Calculations on Ni(CH2CHCH)/δ-Ni2Si(100) (Ni-terminated, axes b < a < c) with rev-vdW-DF2 (remark: this method missed its lab check) yield an E_f [reference phases: Ni(s), CH4(g), H2(g)] of 2.78 eV.
With r²SCAN on r²SCAN+rVV10 geometries, we obtain for the reaction Si-CH3 + HF → Si-F + CH4 of one molecule with one Si-CH3 bond in amorphous Si40C44H60 (SiC:H, [H] = 42 at.%) (at one 1.89 Å bond picked for a low product, with the attacked Si bonded to 4 C, and the leaving C to 3 H and 1 Si at angles of 104°, 109° and 122° to the bond) (remark: the same calculation in r2SCAN+rVV10 missed its lab check on reaction energies; the glass is a bond-switching model) an energy change on reaction (starting from the free gas and the empty glass, by-product lost to the gas phase, negative if energetically favoured) of -2.02 eV.
With r²SCAN+rVV10, we obtain for a single Ru adatom on the Cu(100) surface whose outermost layer is one-quarter Ga (remark: this method missed its lab check on metal adatoms; the added element's arrangement is assumed) an adsorption energy referenced to the isolated gas-phase atom (negative if bound) of -4.053 eV.
Calculations on breakdown of HCOOH* into HCO* and OH* on an Mo(110) surface carrying a preadsorbed Cl layer of 8.9 atoms per nm² (cell cross-section 1.12 nm^2) with RPBE//rev-vdW-DF2 (remark: the layer rearranges into a higher form than its reference, and a lower one may exist; it binds differently on the clean surface) yield a TS energy shift, covered minus clean surface, gas-referenced of 2.75 eV.
With PBEsol, we obtain for CaTiO3 in the perovskite structure with 4 La and 4 Al substituting for Ca and Ti, respectively, per 8 f.u. (space group P1, single quasi-random configuration, relaxed stress-free cell, referred to pseudocubic axes a ≤ b ≤ c) (remark: the same calculation in r2SCAN+rVV10 missed its lab check; the perovskite cell's tilts and polarity may come from its cation order; the cell is polar, so this may be a frozen ferroelectric's response) an a-axis soft-mode frequency of 172 1/cm, a soft-mode frequency ωs in the b direction of 140 1/cm, a soft TO mode frequency for E ∥ c of 135 1/cm, a soft-mode fraction of the ionic dielectric constant along a of 0.18, a fraction of the b-axis ionic permittivity due to the soft mode of 0.13 and a soft-mode fraction of the ionic dielectric tensor component ε_ion,cc of 0.10.
Calculations on the reaction Mg-O + HF → Mg-F + H-O of one molecule with one Mg-O bond in non-crystalline MgSiO3 (at one 3.05 Å bond picked as typical, with the attacked Mg bonded to 5 O, and the leaving O to 2 Si at angles of 77° and 149° to the bond, with the molecule beside it, before it reacts) with r²SCAN+rVV10 (remark: a learned potential made the glass; other bonds change too) yield a net Bader charge of the magnesium atom under attack of 1.71 e, a partial charge (Bader) on the leaving O of -1.63 e, a net atomic charge of the molecule's F from Bader analysis of -0.81 e and a Bader charge on the transferred H atom of 0.72 e.
With HSE06 on r²SCAN geometries (VASP), we obtain for As on P's site at the coherent twin boundary on (111) in GaP (F-43m) (a rotation twin, charge 0) (remark: not checked against measurements) a segregation energy at the site closest to the fault plane (negative = bound) of -0.008 eV.
With transition-state theory on PBE0-D3(BJ), we obtain for the gas-phase reaction Mo(NEtMe)5 → MoH(NEtMe)4 + MeN=CHMe (remark: not checked against measurements) a log10 k∞ (s⁻¹) at 200 °C of -2.0, a log10 k∞ (s⁻¹) at 300 °C of 0.6 and a log10 k∞ (s⁻¹) at 400 °C of 2.5.
With HSE06, we obtain for Sr on C's site in C (Fd-3m) (remark: this charge state isn't settled) a nearest-neighbor Sr-C distance (charge state -1) of 1.96 Å, a displacement of Sr from the lattice site in charge state -1 of 0.30 Å, a nearest-neighbor Sr-C distance (charge state -2) of 2.01 Å and a displacement of Sr from the lattice site in charge state -2 of 0.09 Å.
Calculations on vacancy-compensated 12.5 cation% Y-doped ZrO2 in the polar Pca21 structure (3.12% of O sites vacant, dopants grouped on neighbouring cation sites) (Zr28Y4O62 cell at its equilibrium lattice parameters) with PBEsol (remark: not checked against measurements; the polar phase is strongly distorted) yield a bulk modulus (Voigt–Reuss–Hill average) of 204 GPa and an isotropic aggregate shear modulus, (GV + GR)/2 of 85 GPa.
With PBE0-D3(BJ)//ωB97X-D3(BJ), we obtain for e + VI2 → I + VI+ + 2e (dissociative ionization, gas phase) (remark: not checked against measurements; includes a large, rough spin-orbit shift) a thermochemical threshold at 0 K of 10.55 eV.
With RPBE ΔSCF on r²SCAN+rVV10 geometries, we obtain for a C atom (in C2H5; bonded to 3 H and C, and to W of the surface) of reacted ZnEt2 (split into C2H5Zn (on W) and C2H5 (on W)) on bare W(110) (coverage 0.88 per nm²) (remark: its lab check passed, but had no case like this; other products may be lower) a C 1s binding energy (referenced to the Fermi level, calibrated to one measured line) of 284.97 eV.
Calculations on gaseous HfCp(NMe2)2 (name: (cyclopentadienyl)bis(dimethylamido)hafnium) with ωB97X-D3(BJ) yield a Hf Hirshfeld charge of 0.47 e, a Hirshfeld charge of the cyclopentadienyl ligand of -0.09 e, a minimum Hirshfeld fragment charge q(NMe₂) of one dimethylamido ligand of -0.19 e, a max q_Hirshfeld(NMe2 ligand) of -0.18 e, a Hirshfeld spin population ρ_spin(Hf) of 0.81 and a sum of Hirshfeld atomic spin populations over the Cp ligand of 0.14.
With r²SCAN+rVV10, we obtain for the reaction SiF4(g) → SiF3* + F* (dissociative adsorption) at two bonded surface atoms (bare Si and bare Si) on otherwise hydrogen-terminated Si(110) surface (slab area 1.25 nm² per cell) (remark: its k-points omit Γ, so the gap may be too wide) a highest occupied level of the slab relative to the vacuum level before the reaction of -5.14 eV and a lowest unoccupied energy level of the starting slab with respect to vacuum of -4.16 eV.
Calculations on the gas-phase reaction SnCl3(NHiPr) → SnCl3(NH2) + propene with r²SCAN-D4//PBE0-D3(BJ) (remark: not checked against measurements) yield a one-step enthalpy of the transition state relative to the reactants at 298 K of 240.7 kJ/mol.
With r2SCAN, we obtain for rs-Ga0.75Sc0.25N with 2.08 cation% Y (fully relaxed Ga35Sc12YN48 supercell, one special quasi-random structure) (remark: not checked against measurements) an a-axis length of 4.316 Å.
Calculations on the reaction AlHF2* → AlHF* + F* on Al/Ir-terminated IrAl(110) with r²SCAN+rVV10//rev-vdW-DF2 (remark: the same calculation in rev-vdW-DF2 missed its lab check; a bond is so stretched that an adsorbate may be little more than its pieces; the saddle has no imaginary mode on a rigid slab) yield an energy barrier for the surface reaction from the adsorbed initial state of 1.14 eV.
Calculations on a single gas-phase pair of neutral Sc and Sb atoms (head-on approach along the lowest potential curve found, at the stated c.m. energy) with scalar-relativistic LDA (remark: not checked against measurements) yield an internuclear separation at closest approach for E = 1000 eV of 0.605 Å and an internuclear separation at closest approach for E = 3000 eV of 0.417 Å.
Calculations on the reaction Al (adatom) + Si (top layer) → Al (top layer) + Si (adatom) (an adatom's exchange into the top layer) on clean Si(001)-2×1, strained by +3.0% in its plane (2.51 nm² cell) with HSE06-D3(BJ)//r²SCAN+rVV10 (remark: not checked against measurements; a bare dimer is flat rather than buckled in some state; its electronic state is in doubt; on this stretched face a flat dimer may be lower) yield a forward activation energy of 0.81 eV and a reverse activation energy of 0.77 eV.
Calculations on the gas-phase dissociative electron attachment e⁻ + GaEtCl2 → GaCl2 + C2H5⁻ with PBE0-D3(BJ)//ωB97X-D3(BJ) (remark: not checked against measurements) yield a thermochemical threshold at 0 K of 3.30 eV.
With optB88-vdW//rev-vdW-DF2, we obtain for loss of a C atom from CNH* to the Rh(111) surface, leaving NH* + C* (remark: not checked against measurements) a ΔrE for separately adsorbed species of -0.26 eV.
With HSE06 ΔSCF on r²SCAN+rVV10 geometries, we obtain for an N atom (in C4H12NSi; bonded to 2 C and Si, and to Al of the surface) of reacted SiMe3(NMe2) (split into C4H12NSi (on Al and N) and CH3 (on Al)) on bare AlN(10-10) (coverage 1.08 per nm²) (remark: not checked against measurements; other products may be lower) a N 1s BE shift referenced to N attached to 2 C and one Si in TMSDMA vapor of 1.04 eV.
Calculations on a slab model of the monoclinic HfO2 (-101) surface (P21/c, free-standing, 8 cation layers) (with 3 adsorbed H2O per face in a 35 Å² surface unit cell) with r²SCAN on r²SCAN+rVV10 geometries (remark: not checked against measurements; sensitive to the arrangement of H) yield an absolute vacuum-level difference between the two surfaces of 0.07 eV.
With HSE06//r²SCAN+rVV10, we obtain for HCl-adsorbed a-InGaZnO4 (0.9 HCl/nm², initially bare surface) (1.16 nm^2 surface supercell) (remark: one patch of a glass that a learned potential made) a highest occupied state of the slab relative to the vacuum level of -7.83 eV and a lowest unoccupied state of the slab, referenced to the vacuum level of -4.91 eV.
Calculations on the reaction CNC(CH2)NC* → CH2CNC* + CN* on Ru(0001) precovered with 7.9 CH per nm² (1.02 nm² cell) with RPBE//rev-vdW-DF2 (remark: the layer rearranges into a lower form than its reference; the layer has a lower arrangement that the search missed; counts from the reactant's rearranged layer) yield an energy barrier for the surface reaction from the adsorbed initial state of 1.22 eV and an Ea,rev (from separately adsorbed products) of 1.16 eV.
With HSE06+rVV10 on r²SCAN+rVV10 geometries, we obtain for isolated W atom on substrate-free 1T-HfS2 single layer with a cross-layer S vacancy pair on nearest-neighbour top and bottom sites (remark: not checked against measurements) a barrier to cross the sheet from its landing position of 1.49 eV.
Calculations on the gas-phase reaction Hf(CH3O)3Cp + SiH(NH2)3 → HfH(CH3O)2Cp + Si(NH2)3(OCH3) (second reactant: a molecular model of a hydride on nitride; surface modeled: silicon nitride) with ωB97X-D3(BJ) yield a 298 K reaction entropy at 1 bar of -5.3 J/(mol K) and a ΔZPE of reaction of -0.9 kJ/mol.
With rev-vdW-DF2 on r²SCAN+rVV10 geometries, we obtain for one Ni atom on a substrate-free 1H-MoTe2 single layer with an isolated Te vacancy in the upper atomic plane of Te (remark: the same calculation in r2SCAN+rVV10 missed its lab check) an adsorption energy at the most stable site, relative to the isolated atom (positive = bound) of 4.65 eV and an ETS − E_free atom for penetration through the sheet of -3.77 eV.
With transition-state theory on rev-vdW-DF2//r²SCAN+rVV10, we obtain for the reaction WCl5 → WCl4* + Cl* on non-crystalline SiO2 with 4.1 surface OH groups per square nanometer (1.45 nm² periodic slab, gas held at 10 Pa) (remark: this method missed its lab check on sticking probabilities; one patch of a glass that a learned potential made; the slab has a lower form; with estimated vibrations) a common logarithm of the net per-site reaction rate in s⁻¹ at 150 °C, competition from other reactions ignored of -24.4, a common logarithm of the net per-site reaction rate in s⁻¹ at 250 °C, competition from other reactions ignored of -19.8, a common logarithm of the net per-site reaction rate in s⁻¹ at 350 °C, competition from other reactions ignored of -16.7 and a common logarithm of the net per-site reaction rate in s⁻¹ at 450 °C, competition from other reactions ignored of -14.5.
Calculations on polar orthorhombic HfO2 with both Si substitution (3.12% of cation sites) and uncompensated O-site vacancies (3.12% of O sites) (zero stress, single Hf31SiO62 SQS, homogeneous polarization switching via Pbcm, O ions crossing the cation planes) with r²SCAN+rVV10 (remark: not checked against measurements) yield a switching barrier Eb of 163.3 meV per formula unit, a total energy change on polarization reversal with the dopant configuration frozen of 13.2 meV per formula unit and a switched charge density along c divided by two (Ps) of 72.2 μC/cm2.
Calculations on a shorted capacitor of tetragonal (P4mm) BaTiO3 (001) between RuO2-ended SrRuO3(001) electrodes (17 cation planes thick, ending in BaO, at -3% biaxial strain, cubic perovskite SrRuO3 strained to fit the film, abrupt single-domain model, planes counted from the interface that the polarization points away from) with r²SCAN+rVV10 (remark: not checked against measurements) yield a local density of states at the Fermi energy in cation plane 7 of 1.5e-08 per eV per cation, a local density of states at the Fermi energy in cation plane 8 of 1.1e-07 per eV per cation, a local density of states at the Fermi energy in cation plane 9 of 3.7e-09 per eV per cation, a local density of states at the Fermi energy in cation plane 10 of 1.6e-06 per eV per cation, a local density of states at the Fermi energy in cation plane 11 of 6.5e-08 per eV per cation and a local density of states at the Fermi energy in cation plane 12 of 2.8e-05 per eV per cation.
Calculations on the gas-phase reaction Ge(OiPr)2 → GeH(OiPr) + Me2CO with transition-state theory on PBE0-D3(BJ) (remark: not checked against measurements; the saddle lies below the separated products) yield a log10 k∞ (s⁻¹) at 200 °C of -0.5, a log10 k∞ (s⁻¹) at 300 °C of 2.0 and a log10 k∞ (s⁻¹) at 400 °C of 3.7.